{"compound": "Pt2CuGa", "space_group": "I4/mmm", "method": "r2SCAN", "(ρλ)_ab [10⁻¹⁶ Ω m²]": 13.14, "(ρλ)_c [10⁻¹⁶ Ω m²]": 7.485}
{"compound": "Ti3Ag", "space_group": "Pm-3n", "system": "-3% biaxial strain in the (001) plane", "method": "EAM (force field)", "ΔE vs. the undeformed cell [meV per atom]": 24.03, "average of the two in-plane principal stresses (tension taken as positive) [GPa]": -7.441}
{"compound": "CrPt5", "space_group": "P4/mmm", "method": "PBEsol", "B0 [GPa]": 286}
{"compound": "HgBe4S2Te3", "space_group": "R3m", "method": "HISS", "calculated direct gap Eg,dir [eV]": 0.786}
{"compound": "LaYHgZn", "space_group": "F-43m", "method": "HSE06", "calculated Eg [eV]": 0.00}
{"compound": "BaMg2Au", "space_group": "R3m", "method": "MACE-MPA-0 (machine-learned potential)", "lowest optical phonon frequency at Γ (imaginary shown as negative) [1/cm]": 50.67}
{"compound": "ordered Sn0.75Ge0.25Se", "space_group": "Cm", "system": "at 1.5 GPa", "method": "PBEsol", "length of lattice vector a [Å]": 15.34, "cell length b [Å]": 3.780, "c-axis length [Å]": 10.90, "ρ_calc [g/cc]": 5.462, "average distance from each atom to its closest neighbor [Å]": 2.648, "shortest bond length from Se to its first coordination sphere [Å]": 2.545}
{"compound": "Ge3Si11", "space_group": "R3m", "system": "+1.6% uniaxial strain along [1-100]", "method": "HSE06", "length of lattice vector a [Å]": 3.923, "c-axis length [Å]": 66.35, "ρ_calc [g/cc]": 2.998, "average distance from each atom to its closest neighbor [Å]": 2.366, "shortest bond length from Ge to its first coordination sphere [Å]": 2.391, "longest Ge bond length in the first coordination shell [Å]": 2.408}
{"compound": "LaScSe2", "space_group": "R3m", "system": "on the lattice of YScSe2", "method": "r2SCAN", "bulk resistivity at room temperature [μΩ-cm]": 30.3}
{"compound": "NaCaClBr2", "space_group": "Cmcm", "method": "PBEsol", "mean high-frequency relative permittivity": 3.175, "isotropically averaged refractive index n(λ → ∞)": 1.782}
{"compound": "Ca3BN3", "space_group": "P4/mmm", "method": "PBEsol", "lowest optical phonon frequency at Γ (imaginary shown as negative) [1/cm]": 106.6}
{"compound": "LiS8", "space_group": "P-1", "method": "rVV10", "ΔHf [eV per atom]": -0.29}
{"compound": "ScInS3", "space_group": "P21/m", "system": "+0.75% uniaxial strain along [010]", "method": "HSE06+D3", "calculated direct gap Eg,dir [eV]": 2.921, "ΔE vs. the undeformed cell [meV per atom]": 0.780, "uniaxial stress (tension positive) [GPa]": 0.652}
{"compound": "TaVGa2", "space_group": "Amm2", "method": "rev-vdW-DF2", "density of states N(E) averaged over approximately EF ± 0.2 eV [states/eV per atom]": 0.361, "average vF [10⁵ m/s]": 3.451}
{"compound": "La2PdCuGe2", "space_group": "P-6m2", "system": "at 1.5 GPa", "method": "HSE06", "remark": "without LO-TO splitting", "highest Γ-point phonon frequency [1/cm]": 226}
{"compound": "CaPd2Sn", "space_group": "P4/mmm", "method": "HSE06", "volume per atom [Å³/atom]": 19.2}
{"compound": "CdHOBr", "space_group": "P6_3mc", "system": "+4.5% biaxial strain in the (0001) plane", "method": "SevenNet-0+D3(BJ) (machine-learned potential)", "ΔE vs. the undeformed cell [meV per atom]": 14.71, "average of the two in-plane principal stresses (tension taken as positive) [GPa]": 3.041}
{"compound": "AlBNAs", "space_group": "Amm2", "method": "PET-OMat-S+D3(BJ) (machine-learned potential)", "lowest optical phonon frequency at Γ (imaginary shown as negative) [1/cm]": 197.0}
{"compound": "In3Ga3S3Te2Se", "space_group": "P31m", "method": "mTASK", "calculated Eg [eV]": 1.35}
{"compound": "Cs2HfCl4Br2", "space_group": "C2/m", "system": "+2% biaxial strain in the (100) plane", "method": "r2SCAN", "remark": "without LO-TO splitting", "highest Γ-point phonon frequency [1/cm]": 304}
{"compound": "RbBe2F5", "space_group": "C2", "system": "+3% shear strain between [010] and [100]", "method": "HSE06", "calculated Eg [eV]": 9.61}
{"compound": "ordered In0.5Ga0.5S0.5Se0.5", "space_group": "P6_3mc", "system": "+2.25% shear strain between [1-100] and [0001]", "method": "rVV10", "lowest optical phonon frequency at Γ (imaginary shown as negative) [1/cm]": 16.52}
{"compound": "MgAu2ZnAl", "space_group": "P3m1", "method": "SevenNet-0 (machine-learned potential)", "elastic tensor component C44 [GPa]": 4.87, "Hill-averaged Poisson ratio": 0.429, "aggregate compressional wave velocity VP [km s⁻¹]": 3.346, "polycrystalline shear wave velocity [km s⁻¹]": 1.176, "Debye temperature derived from elastic moduli [K]": 149.7}
{"compound": "CaRu2Ge2", "space_group": "I4/mmm", "method": "r2SCAN", "(ρλ)_c [10⁻¹⁶ Ω m²]": 41.46}